DFT results

Calculations on the (210) surface of Ti3TaN4 (Pm-3m) (ending in Ti2N2 over TiTaN2 and, on the other side, ending in TiTaN2 over Ti2N2) with DFT-r2SCAN yield an averaged surface energy E_surf of 2.23 J/m2 and a mean direction-averaged surface stress (tensile positive) of 1.8 N/m.
With DFT-r2SCAN, we obtain for the (10-10) surface plane of Ba3Zr2TiO9 (P-3m1, no. 164) (half a layer of O termination above BaTiO and, on the other side, half a layer of O termination above BaZrO, 2 O and BaZrO) an averaged surface energy E_surf of 1.21 J/m2 and a mean direction-averaged surface stress (tensile positive) of -0.2 N/m.
With DFT-r2SCAN, we obtain for the (001) surface of ZrTiSi2Se2 (P4mm) (ending in Se over Ti and, on the other side, ending in Se over Zr) an averaged surface energy E_surf of 0.11 J/m2 and a mean direction-averaged surface stress (tensile positive) of 1.2 N/m.
With DFT-r2SCAN, we obtain for the (110) surface plane of Zn2GeSiAs4 (I-4, no. 82) (ZnSiAs2 termination above ZnGeAs2 and, on the other side, ZnGeAs2 termination above ZnSiAs2) an averaged surface energy E_surf of 0.74 J/m2, an offset of the empty surface band minimum below the bulk CBM of 0.44 eV and a mean direction-averaged surface stress (tensile positive) of 0.8 N/m.
Calculations on the (11-1) surface plane of Mg3ZnO4 (Cm, no. 8) (MgZnO2 termination above Mg2O2 and, on the other side, Mg2O2 termination above MgZnO2) with DFT-r2SCAN yield an averaged surface energy E_surf of 1.39 J/m2, an offset of occupied surface levels above the VB edge of 0.29 eV and a mean direction-averaged surface stress (tensile positive) of -0.7 N/m.
With DFT-r2SCAN, we obtain for the (001) surface plane of Mn3Co (I4/mmm, no. 139) (2 Mn termination above Mn and, on the other side, Mn termination above Co) an averaged surface energy E_surf of 1.92 J/m2 and a mean direction-averaged surface stress (tensile positive) of 1.8 N/m.
With DFT-r2SCAN, we obtain for the (111) surface of CoPt7 (Fm-3m) (ending in CoPt3 over 4 Pt and, on the other side, ending in 4 Pt over CoPt3) an averaged surface energy E_surf of 1.70 J/m2 and a mean direction-averaged surface stress (tensile positive) of 4.6 N/m.
Calculations on the (001) surface plane of TaRuPd2 (P4/mmm, no. 123) (TaRu termination above 2 Pd and, on the other side, 2 Pd termination above TaRu) with DFT-r2SCAN yield an averaged surface energy E_surf of 2.42 J/m2 and a mean direction-averaged surface stress (tensile positive) of 2.2 N/m.
Calculations on the (10-11) surface plane of Hf3Zr5N8 (R-3m, no. 166) (half a layer of Hf2Zr2 termination above 4 N) with DFT-r2SCAN yield an averaged surface energy E_surf of 2.94 J/m2 and a mean direction-averaged surface stress (tensile positive) of 0.8 N/m.
With r2SCAN+U, we obtain for the (10-11) surface plane of SrMgCoF6 (P-31c, no. 163) (F termination above SrF (out of SrF2) and Co and, on the other side, F (out of SrF2) termination above Co and F) an averaged surface energy E_surf of 0.72 J/m2, an offset of occupied surface levels above the VB edge of 0.30 eV, an offset of the empty surface band minimum below the bulk CBM of 0.52 eV and a mean direction-averaged surface stress (tensile positive) of 0.1 N/m.
With DFT-r2SCAN, we obtain for the (001) surface of LaMgNiSn2 (P4/nmm) (ending in half a plane of Sn over La and, on the other side, ending in half a plane of Sn over 2 Mg) an averaged surface energy E_surf of 1.24 J/m2 and a mean direction-averaged surface stress (tensile positive) of 0.7 N/m.
With DFT-r2SCAN, we obtain for the (11-21) surface of Pr2Zn6Ge3 (P-62m) (ending in half a plane of Zn over 4 Zn and, on the other side, ending in half a plane of Zn over Ge) an averaged surface energy E_surf of 1.07 J/m2 and a mean direction-averaged surface stress (tensile positive) of 1.2 N/m.
Calculations on the (10-10) surface plane of LuAgSn (P-62m, no. 189) (Ag termination above Sn and, on the other side, LuAgSn termination above Ag) with DFT-r2SCAN yield an averaged surface energy E_surf of 1.25 J/m2 and a mean direction-averaged surface stress (tensile positive) of 1.1 N/m.
Calculations on the (011) surface plane of Cu12Sb3AsS16 (Amm2, no. 38) (Cu6Sb2 termination above S and, on the other side, 6 S termination above 2 S) with DFT-r2SCAN yield an averaged surface energy E_surf of 0.34 J/m2 and a mean direction-averaged surface stress (tensile positive) of 0.5 N/m.
Calculations on the (001) surface plane of BaCa(O2)2 (P-1, no. 2) (O termination above Ba and, on the other side, CaO2 termination above O) with DFT-r2SCAN yield an averaged surface energy E_surf of 0.58 J/m2, an offset of occupied surface levels above the VB edge of 0.30 eV and a mean direction-averaged surface stress (tensile positive) of 1.5 N/m.
Calculations on the (001) surface plane of WMo3 (Immm, no. 71) (2 Mo termination above WMo and, on the other side, WMo termination above 2 Mo) with DFT-r2SCAN yield an averaged surface energy E_surf of 3.14 J/m2 and a mean direction-averaged surface stress (tensile positive) of 3.3 N/m.
With DFT-r2SCAN, we obtain for the (100) surface of Ca5Ag4Zn (P4/mmm) (ending in 3 Ag (out of Ag4Zn) over 5 Ca and, on the other side, ending in AgZn (out of Ag4Zn) over 5 Ca) an averaged surface energy E_surf of 0.85 J/m2 and a mean direction-averaged surface stress (tensile positive) of -0.1 N/m.
Calculations on the (001) surface plane of Zn2Sn2SbAs3 (C2, no. 5) (half a layer of Sb termination above Zn) with r2SCAN+rVV10 yield an averaged surface energy E_surf of 0.75 J/m2 and a mean direction-averaged surface stress (tensile positive) of 1.3 N/m.
With DFT-r2SCAN, we obtain for the (100) surface plane of B2 WMo (Pm-3m, no. 221) (W termination above Mo and, on the other side, Mo termination above W) an averaged surface energy E_surf of 3.97 J/m2 and a mean direction-averaged surface stress (tensile positive) of 2.8 N/m.
With DFT-r2SCAN, we obtain for the (001) surface plane of ScMnSi2 (Pbam, no. 55) (4 Si termination above 2 Si and, on the other side, 2 Si termination above Sc2Mn3) an averaged surface energy E_surf of 1.70 J/m2 and a mean direction-averaged surface stress (tensile positive) of -0.6 N/m.
Calculations on the (311) surface plane of cubic Fe3O4 (3 O (out of 4 O) termination above Fe and, on the other side, O (out of 4 O) termination above Fe, 4 O and Fe) with DFT-r2SCAN yield an averaged surface energy E_surf of 1.21 J/m2 and a mean direction-averaged surface stress (tensile positive) of -0.6 N/m.
With DFT-r2SCAN, we obtain for the (001) surface plane of AgCrHfS4 (Imma, no. 74) (2 S termination above 2 Hf and, on the other side, Ag termination above Cr2S4) an averaged surface energy E_surf of 0.64 J/m2, an offset of occupied surface levels above the VB edge of 0.42 eV and a mean direction-averaged surface stress (tensile positive) of 0.4 N/m.
With DFT-r2SCAN, we obtain for the (110) surface plane of MoZn6 (Fm-3m, no. 225) (4 Zn termination above MoZn2 and, on the other side, MoZn2 termination above 4 Zn) an averaged surface energy E_surf of 1.58 J/m2 and a mean direction-averaged surface stress (tensile positive) of 0.5 N/m.
With DFT-r2SCAN, we obtain for the (100) surface of NdFe4Al8 (I4/mmm) (ending in NdAl4 over Al and, on the other side, ending in Al over Al and 4 Fe) an averaged surface energy E_surf of 1.56 J/m2 and a mean direction-averaged surface stress (tensile positive) of 1.3 N/m.